Calculated properties

formula	symmetry	system	functional	remark	A_iso(¹⁷⁷Hf) [MHz]	¹⁷⁷Hf dipolar HFC A_dip (A∥ = A_iso + 2A_dip) [MHz]
monoclinic HfO2	P21/c	Si on Hf's site next to Sr on Hf's site, charge -1, spin 1/2, about C1 symmetry, nucleus: Hf with 7 O at 1.99 to 2.27 Å, 2.16 Å from the atom with the most spin	hybrid DFT (HSE06)	this charge is never the stable one; the isotropic part lacks core polarization	-19.6	-0.78